Simulation summary

ZrS2 (P-3m1) by PBE+D3(BJ) → ΔEf -1.66 eV atom⁻¹; vs experiment: formation enthalpy = -138 kcal/mol (298 K)